Simulation summary

crystal, symmetry, method, elastic stiffness c44 [GPa], Poisson's ratio νH in the Hill approximation, polycrystalline longitudinal sound velocity [km s⁻¹], aggregate shear-wave velocity VS [km s⁻¹], ΘD (elastic) [K]
PbCdSnSe3, P3m1, PBEsol, 29.67, 0.324, 3.544, 1.809, 204.7